## SrBiMnSbO6 (Pc, monoclinic)
r2SCAN+U results
B_0: 114 GPa

## Mg2Au4AlSn (R-3m, rhombohedral)
r2SCAN meta-GGA results
B_0: 92 GPa

## antiperovskite La3InN
r2SCAN+rVV10 results
B_0: 72 GPa

## Bi2Se2S (Pnma, orthorhombic)
r2SCAN+rVV10 results
B_0: 36 GPa

## SrMn2Al9 (P6/mmm, hexagonal)
r2SCAN meta-GGA results
B_0: 73 GPa

## HfNb3O6 (R-3)
r2SCAN meta-GGA results
B_0: 152 GPa

## CoAsTe (Pmn2_1, orthorhombic)
r2SCAN meta-GGA results
B_0: 114 GPa

## GeSi (Pmma, orthorhombic)
r2SCAN meta-GGA results
B_0: 84 GPa

## Cu4AuSb (F-43m)
r2SCAN meta-GGA results
B_0: 131 GPa

## Zr6ZnN (P-1, triclinic)
r2SCAN meta-GGA results
B_0: 107 GPa

## La2Al2Si (Cmcm)
r2SCAN meta-GGA results
B_0: 68 GPa

## CuCoAlO4 (P4122)
r2SCAN+U results
B_0: 198 GPa

## Mg3CrAu12 (P4/mmm, tetragonal)
r2SCAN meta-GGA results
B_0: 129 GPa

## TaW (P4/nmm)
r2SCAN meta-GGA results
B_0: 255 GPa

## Ba2Cd (I4/mmm, tetragonal)
r2SCAN+rVV10 results
B_0: 15 GPa

## CrMnCoGa (F-43m, cubic)
r2SCAN meta-GGA results
B_0: 124 GPa

## Sc2AsS (P6_3/mmc, hexagonal)
r2SCAN meta-GGA results
B_0: 96 GPa

## Y6CN2 (C2/m, monoclinic)
r2SCAN+rVV10 results
B_0: 78 GPa

## AgMnIn2Se4 (Fmm2, orthorhombic)
r2SCAN+rVV10 results
B_0: 42 GPa

## MgCoGa2 (P21/c)
r2SCAN meta-GGA results
B_0: 98 GPa

## Nb4SiSe8 (R3m, rhombohedral)
r2SCAN meta-GGA results
B_0: 70 GPa

## Mg6Bi2PN (Fm-3m, cubic)
r2SCAN meta-GGA results
B_0: 65 GPa

## Sc5Ru4Rh (P4/mmm)
r2SCAN meta-GGA results
B_0: 152 GPa

## zincblende CoO
r2SCAN+U results
B_0: 144 GPa
observed: CoO (rock salt, Fm-3m): bulk modulus 185.1 GPa (single crystal, from stiffness constants)

## NdTe2 (P4/nmm, tetragonal)
r2SCAN+rVV10 results
B_0: 62 GPa

## NbCoIrZn (F-43m, cubic)
r2SCAN meta-GGA results
B_0: 217 GPa

## VCr3Pd12 (P4/mmm, tetragonal)
r2SCAN meta-GGA results
B_0: 171 GPa

## La2YAlC (P4/mmm, tetragonal)
r2SCAN meta-GGA results
B_0: 64 GPa

## ZrAl2Ge (I4/mmm)
r2SCAN meta-GGA results
B_0: 114 GPa

## Ca2Au4InSi3 (P-4m2, tetragonal)
r2SCAN meta-GGA results
B_0: 94 GPa

## NaCuO (I4/mmm, tetragonal)
r2SCAN meta-GGA results
B_0: 52 GPa

## BiGaO3 (Pmc2_1, orthorhombic)
r2SCAN meta-GGA results
B_0: 104 GPa